compound & space group & theory & G [GPa] & Young modulus [GPa] \\
\hline
TcBe3 & P4/mmm & r2SCAN meta-GGA & 110 & 274 \\
WO(P$_{2}$O$_{7}$) & C2/m & r²SCAN+rVV10 & 44 & 107 \\
YMgO & Cmce & r2SCAN meta-GGA & 22 & 59 \\
pyrite-type zinc diselenide & - & DFT-LDA & 33 & 86 \\
V$_{4}$AlGeC$_{2}$ & P-6m2 & DFT (PBEsol) & 131 & 322 \\
Gd$_{2}$(CN$_{2}$)NI & Cmmm & r2SCAN meta-GGA & 42 & 107 \\
BiZn$_{15}$V$_{16}$O$_{48}$ & P1 & r²SCAN+U & 38 & 105 \\
RuIn2 & Fddd & r2SCAN meta-GGA & 54 & 142 \\
Pt3Se4 & R-3m & r²SCAN+rVV10 & 36 & 91 \\
Ta3NbC4 & Pm-3m & r2SCAN meta-GGA & 227 & 555 \\
Sm8Pd7ZnSb16 & I-4m2 & r2SCAN meta-GGA & 29 & 78 \\
TmFe4B & P6/mmm & r2SCAN meta-GGA & 93 & 232 \\
manganese gallium nitride & Pm-3m & r2SCAN meta-GGA & 68 & 170 \\
lead antimonate & Ima2 & r2SCAN meta-GGA & 73 & 185 \\
Ag$_{2}$GaAlTe$_{4}$ & I-4 & r2SCAN meta-GGA & 18 & 47 \\
Ti$_{8}$O$_{13}$ & R-3 & r²SCAN+rVV10 & 83 & 217 \\
K$_{2}$GeSe$_{3}$ & P-1 & r²SCAN+rVV10 & 9 & 22 \\
Ti$_{4}$N$_{5}$ & I4/m & r2SCAN meta-GGA & 168 & 408 \\
Ag4Cd3Sn & Pmma & r2SCAN meta-GGA & 22 & 59 \\
LaNiB$_{3}$O$_{7}$ & Cmme & r²SCAN+U+rVV10 & 126 & 315 \\
Ag$_{16}$Cu$_{8}$PtO$_{4}$(PO$_{4}$)$_{7}$ & P1 & r2SCAN meta-GGA & 19 & 52 \\
Cu3Ni4GeV16O48 & C2 & r2SCAN meta-GGA & 31 & 82 \\
NiIrO$_{4}$ & Cmmm & r2SCAN meta-GGA & 90 & 236 \\
L12 HfIr$_{3}$ & - & r2SCAN meta-GGA & 168 & 425 \\